{"compound": "Ga3LaNi2", "space_group": "P6/mmm", "method": "r2SCAN", "volume [Å³ per atom]": 16.5}